DFT results

Task: estimate the scalar-relativistic LDA result for an isolated pair of neutral Cr and Pt atoms (lowest electronic state found, relative to the separate atoms) (remark: not checked against measurements).
Answer: interaction energy at a separation of 0.7 Å 711.1 eV, interaction energy at a separation of 0.8 Å 403.7 eV and interaction energy at a separation of 0.9 Å 236.3 eV

Q: What does scalar-relativistic PBE0 give for the Si + Rb system (two neutral atoms in free space) (zero of energy at infinitely separated atoms, lowest electronic state obtained) (remark: not checked against measurements)?
A: The interaction energy at a separation of 1.8 Å is 5.566 eV, the interaction energy at a separation of 2 Å is 2.650 eV, the interaction energy at a separation of 2.2 Å is 1.131 eV, the interaction energy at a separation of 2.4 Å is -0.231 eV and the interaction energy at a separation of 2.6 Å is -1.024 eV.

Q: What does scalar-relativistic Hartree-Fock give for the C + As system (two neutral atoms in free space) (zero of energy at infinitely separated atoms, lowest electronic state obtained) (remark: not checked against measurements)?
A: The interaction energy at a separation of 0.9 Å is 56.31 eV, the interaction energy at a separation of 1 Å is 34.07 eV, the interaction energy at a separation of 1.1 Å is 19.40 eV, the interaction energy at a separation of 1.2 Å is 10.04 eV, the interaction energy at a separation of 1.3 Å is 4.322 eV and the interaction energy at a separation of 1.4 Å is 1.021 eV.

Q: What does scalar-relativistic CCSD(T) give for the Te + Re system (two neutral atoms in free space) (zero of energy at infinitely separated atoms, lowest electronic state obtained) (remark: not checked against measurements; lacks spin-orbit coupling, which matters here)?
A: The interaction energy at a separation of 1.1 Å is 200.1 eV, the interaction energy at a separation of 1.2 Å is 131.0 eV, the interaction energy at a separation of 1.3 Å is 86.38 eV, the interaction energy at a separation of 1.4 Å is 56.82 eV, the interaction energy at a separation of 1.5 Å is 36.82 eV and the interaction energy at a separation of 1.6 Å is 22.94 eV.

Task: estimate the scalar-relativistic LDA result for an isolated neutral Si–Si atom pair (zero of energy at infinitely separated atoms, lowest electronic state obtained) (remark: not checked against measurements).
Answer: interaction energy at a separation of 0.9 Å 73.80 eV, interaction energy at a separation of 1 Å 49.29 eV, interaction energy at a separation of 1.1 Å 33.07 eV, interaction energy at a separation of 1.2 Å 21.69 eV, interaction energy at a separation of 1.3 Å 13.44 eV and interaction energy at a separation of 1.4 Å 7.476 eV

Task: estimate the scalar-relativistic CCSD(T) result for the Mn + Ga system (two neutral atoms in free space) (zero of energy at infinitely separated atoms, lowest electronic state obtained) (remark: not checked against measurements).
Answer: interaction energy at a separation of 2.2 Å 0.317 eV

Task: estimate the scalar-relativistic MP2 result for the C + Sr system (two neutral atoms in free space) (zero of energy at infinitely separated atoms, lowest electronic state obtained) (remark: not checked against measurements).
Answer: interaction energy at a separation of 0.125 Å 10663.3 eV, interaction energy at a separation of 0.15 Å 7688.6 eV, interaction energy at a separation of 0.2 Å 4458.3 eV, interaction energy at a separation of 0.25 Å 2888.7 eV, interaction energy at a separation of 0.3 Å 1962.4 eV and interaction energy at a separation of 0.35 Å 1351.5 eV

Task: estimate the scalar-relativistic MP2 result for the Ne + Ir system (two neutral atoms in free space) (zero of energy at infinitely separated atoms, lowest electronic state obtained) (remark: not checked against measurements; lacks spin-orbit coupling, which matters here; less sure, as one determinant describes the pair poorly).
Answer: interaction energy at a separation of 0.9 Å 133.0 eV, interaction energy at a separation of 1 Å 84.05 eV and interaction energy at a separation of 2.2 Å 0.737 eV

Task: estimate the scalar-relativistic r2SCAN result for an isolated pair of neutral Cu and Pb atoms (lowest electronic state found, relative to the separate atoms) (remark: not checked against measurements; lacks spin-orbit coupling, which matters here).
Answer: interaction energy at a separation of 1 Å 198.3 eV, interaction energy at a separation of 1.1 Å 124.7 eV, interaction energy at a separation of 1.2 Å 78.05 eV, interaction energy at a separation of 1.3 Å 48.91 eV, interaction energy at a separation of 1.4 Å 30.59 eV and interaction energy at a separation of 1.5 Å 18.95 eV

Task: estimate the scalar-relativistic PBE0 result for the Be + Mo system (two neutral atoms in free space) (zero of energy at infinitely separated atoms, lowest electronic state obtained) (remark: not checked against measurements).
Answer: interaction energy at a separation of 1.4 Å 6.181 eV, interaction energy at a separation of 1.5 Å 4.216 eV, interaction energy at a separation of 1.6 Å 2.794 eV, interaction energy at a separation of 1.8 Å 0.939 eV, interaction energy at a separation of 2 Å -0.092 eV and interaction energy at a separation of 2.2 Å -0.686 eV

Task: estimate the scalar-relativistic LDA result for an isolated pair of neutral He and Tc atoms (lowest electronic state found, relative to the separate atoms) (remark: not checked against measurements).
Answer: interaction energy at a separation of 2.2 Å 0.160 eV, interaction energy at a separation of 2.4 Å 0.077 eV and interaction energy at a separation of 2.6 Å 0.032 eV

Task: estimate the scalar-relativistic LDA result for the I + Xe system (two neutral atoms in free space) (zero of energy at infinitely separated atoms, lowest electronic state obtained) (remark: not checked against measurements).
Answer: interaction energy at a separation of 1.4 Å 80.24 eV, interaction energy at a separation of 1.5 Å 57.06 eV, interaction energy at a separation of 1.6 Å 40.60 eV, interaction energy at a separation of 1.8 Å 20.90 eV, interaction energy at a separation of 2 Å 10.52 eV and interaction energy at a separation of 2.2 Å 5.011 eV

Q: What does scalar-relativistic r2SCAN give for the Zr + Au system (two neutral atoms in free space) (zero of energy at infinitely separated atoms, lowest electronic state obtained) (remark: not checked against measurements)?
A: The interaction energy at a separation of 0.35 Å is 10626.9 eV, the interaction energy at a separation of 0.4 Å is 7313.9 eV, the interaction energy at a separation of 0.45 Å is 5117.3 eV, the interaction energy at a separation of 0.5 Å is 3631.3 eV, the interaction energy at a separation of 0.6 Å is 1968.6 eV and the interaction energy at a separation of 0.7 Å is 1145.8 eV.

Q: What does scalar-relativistic MP2 give for the Kr + Rb system (two neutral atoms in free space) (zero of energy at infinitely separated atoms, lowest electronic state obtained) (remark: not checked against measurements)?
A: The interaction energy at a separation of 3.5 Å is 0.081 eV and the interaction energy at a separation of 3.75 Å is 0.047 eV.

Task: estimate the scalar-relativistic CCSD(T) result for the Zn + Pd system (two neutral atoms in free space) (zero of energy at infinitely separated atoms, lowest electronic state obtained) (remark: not checked against measurements).
Answer: interaction energy at a separation of 0.6 Å 1095.8 eV, interaction energy at a separation of 0.7 Å 614.5 eV, interaction energy at a separation of 0.8 Å 368.8 eV, interaction energy at a separation of 0.9 Å 230.3 eV, interaction energy at a separation of 1 Å 145.9 eV and interaction energy at a separation of 1.1 Å 93.02 eV

Q: What does scalar-relativistic ωB97M-V give for the O + Rh system (two neutral atoms in free space) (zero of energy at infinitely separated atoms, lowest electronic state obtained) (remark: not checked against measurements)?
A: The interaction energy at a separation of 0.15 Å is 11751.7 eV, the interaction energy at a separation of 0.2 Å is 6863.9 eV, the interaction energy at a separation of 0.25 Å is 4276.3 eV, the interaction energy at a separation of 0.3 Å is 2783.8 eV, the interaction energy at a separation of 0.35 Å is 1893.2 eV and the interaction energy at a separation of 0.4 Å is 1340.4 eV.

Q: What does scalar-relativistic ωB97M-V give for an isolated pair of neutral Pd and Hf atoms (lowest electronic state found, relative to the separate atoms) (remark: not checked against measurements)?
A: The interaction energy at a separation of 0.35 Å is 10949.6 eV, the interaction energy at a separation of 0.4 Å is 7480.3 eV, the interaction energy at a separation of 0.45 Å is 5189.1 eV, the interaction energy at a separation of 0.5 Å is 3643.5 eV, the interaction energy at a separation of 0.6 Å is 1938.3 eV and the interaction energy at a separation of 0.7 Å is 1100.6 eV.

Task: estimate the scalar-relativistic PBE0 result for the He + S system (two neutral atoms in free space) (zero of energy at infinitely separated atoms, lowest electronic state obtained) (remark: not checked against measurements).
Answer: interaction energy at a separation of 0.05 Å 6613.7 eV, interaction energy at a separation of 0.07 Å 4238.7 eV, interaction energy at a separation of 0.1 Å 2536.3 eV, interaction energy at a separation of 0.125 Å 1787.6 eV, interaction energy at a separation of 0.15 Å 1321.0 eV and interaction energy at a separation of 0.2 Å 800.3 eV

Q: What does scalar-relativistic PBE0 give for the Ga + Pt system (two neutral atoms in free space) (zero of energy at infinitely separated atoms, lowest electronic state obtained) (remark: not checked against measurements; lacks spin-orbit coupling, which matters here)?
A: The interaction energy at a separation of 1 Å is 185.0 eV, the interaction energy at a separation of 1.1 Å is 116.4 eV, the interaction energy at a separation of 1.2 Å is 72.15 eV, the interaction energy at a separation of 1.3 Å is 44.09 eV, the interaction energy at a separation of 1.4 Å is 26.17 eV and the interaction energy at a separation of 1.5 Å is 14.71 eV.

Task: estimate the scalar-relativistic MP2 result for the Ne + Na system (two neutral atoms in free space) (zero of energy at infinitely separated atoms, lowest electronic state obtained) (remark: not checked against measurements).
Answer: interaction energy at a separation of 0.8 Å 84.28 eV, interaction energy at a separation of 0.9 Å 56.77 eV, interaction energy at a separation of 1 Å 35.11 eV, interaction energy at a separation of 1.1 Å 21.50 eV, interaction energy at a separation of 1.2 Å 13.19 eV and interaction energy at a separation of 1.3 Å 8.128 eV

Q: What does scalar-relativistic ωB97M-V give for the Ni + Ta system (two neutral atoms in free space) (zero of energy at infinitely separated atoms, lowest electronic state obtained) (remark: not checked against measurements; lacks spin-orbit coupling, which matters here)?
A: The interaction energy at a separation of 1.6 Å is 4.256 eV, the interaction energy at a separation of 1.8 Å is 0.305 eV and the interaction energy at a separation of 2 Å is -1.000 eV.

Q: What does scalar-relativistic Hartree-Fock give for an isolated pair of neutral Kr and Ag atoms (lowest electronic state found, relative to the separate atoms) (remark: not checked against measurements)?
A: The interaction energy at a separation of 1.3 Å is 54.69 eV, the interaction energy at a separation of 1.4 Å is 36.87 eV, the interaction energy at a separation of 1.5 Å is 25.06 eV, the interaction energy at a separation of 1.6 Å is 17.14 eV, the interaction energy at a separation of 1.8 Å is 8.179 eV and the interaction energy at a separation of 2 Å is 4.058 eV.

Q: What does scalar-relativistic r2SCAN give for an isolated pair of neutral Zr and Tl atoms (lowest electronic state found, relative to the separate atoms) (remark: not checked against measurements; r2SCAN's free Zr atom has a configuration that isn't the lowest in CCSD(T); lacks spin-orbit coupling, which matters here)?
A: The interaction energy at a separation of 1.8 Å is 11.37 eV, the interaction energy at a separation of 2 Å is 4.602 eV, the interaction energy at a separation of 2.2 Å is 1.053 eV, the interaction energy at a separation of 2.4 Å is -0.685 eV and the interaction energy at a separation of 2.6 Å is -1.403 eV.

Q: What does scalar-relativistic Hartree-Fock give for the N + Ba system (two neutral atoms in free space) (zero of energy at infinitely separated atoms, lowest electronic state obtained) (remark: not checked against measurements)?
A: The interaction energy at a separation of 1.8 Å is 1.319 eV.

Q: What does scalar-relativistic PBE0 give for the Li + Ga system (two neutral atoms in free space) (zero of energy at infinitely separated atoms, lowest electronic state obtained) (remark: not checked against measurements)?
A: The interaction energy at a separation of 2.2 Å is -0.507 eV.

Task: estimate the scalar-relativistic ωB97M-V result for the Sn + Sb system (two neutral atoms in free space) (zero of energy at infinitely separated atoms, lowest electronic state obtained) (remark: not checked against measurements).
Answer: interaction energy at a separation of 2.4 Å -1.898 eV

Task: estimate the scalar-relativistic LDA result for the Cr + Zr system (two neutral atoms in free space) (zero of energy at infinitely separated atoms, lowest electronic state obtained) (remark: not checked against measurements).
Answer: interaction energy at a separation of 2 Å -3.865 eV

Q: What does scalar-relativistic Hartree-Fock give for the In + Ir system (two neutral atoms in free space) (zero of energy at infinitely separated atoms, lowest electronic state obtained) (remark: not checked against measurements; lacks spin-orbit coupling, which matters here)?
A: The interaction energy at a separation of 1.1 Å is 193.0 eV, the interaction energy at a separation of 1.2 Å is 126.7 eV, the interaction energy at a separation of 1.3 Å is 83.55 eV, the interaction energy at a separation of 1.4 Å is 55.44 eV, the interaction energy at a separation of 1.5 Å is 36.82 eV and the interaction energy at a separation of 1.6 Å is 24.25 eV.

Q: What does scalar-relativistic PBE0 give for the Cs + Lu system (two neutral atoms in free space) (zero of energy at infinitely separated atoms, lowest electronic state obtained) (remark: not checked against measurements)?
A: The interaction energy at a separation of 0.9 Å is 467.6 eV, the interaction energy at a separation of 1 Å is 302.9 eV, the interaction energy at a separation of 1.1 Å is 200.7 eV, the interaction energy at a separation of 1.2 Å is 135.8 eV, the interaction energy at a separation of 1.3 Å is 93.90 eV and the interaction energy at a separation of 1.4 Å is 65.21 eV.

Task: estimate the scalar-relativistic CCSD(T) result for an isolated pair of neutral Al and Cr atoms (lowest electronic state found, relative to the separate atoms) (remark: not checked against measurements).
Answer: interaction energy at a separation of 1.1 Å 40.86 eV, interaction energy at a separation of 1.5 Å 8.086 eV, interaction energy at a separation of 1.6 Å 5.559 eV, interaction energy at a separation of 1.8 Å 2.269 eV, interaction energy at a separation of 2 Å 0.492 eV and interaction energy at a separation of 2.2 Å -0.587 eV

Task: estimate the scalar-relativistic LDA result for the Li + Os system (two neutral atoms in free space) (zero of energy at infinitely separated atoms, lowest electronic state obtained) (remark: not checked against measurements).
Answer: interaction energy at a separation of 0.4 Å 707.4 eV, interaction energy at a separation of 0.45 Å 505.6 eV, interaction energy at a separation of 0.5 Å 367.8 eV and interaction energy at a separation of 0.6 Å 204.4 eV

Q: What does scalar-relativistic LDA give for the Cl + V system (two neutral atoms in free space) (zero of energy at infinitely separated atoms, lowest electronic state obtained) (remark: not checked against measurements)?
A: The interaction energy at a separation of 1.1 Å is 42.72 eV, the interaction energy at a separation of 1.2 Å is 26.52 eV, the interaction energy at a separation of 1.3 Å is 15.58 eV, the interaction energy at a separation of 1.4 Å is 8.242 eV, the interaction energy at a separation of 1.5 Å is 3.320 eV and the interaction energy at a separation of 1.6 Å is 0.085 eV.